Computed values

Within rev-vdW-DF2, NbMoSe4 (C2/m, No. 12) is found to have a volume of 21.1 Å³ per atom.
Within LDA, PbTe (11-20) (P6_3/mmc, No. 194) (11.2 Å film) is found to have a calculated band gap of 0.00 eV. Measurements on bulk PbTe (phase not stated) find a band gap of 0.32 eV (300 K, conduction band minimum at L).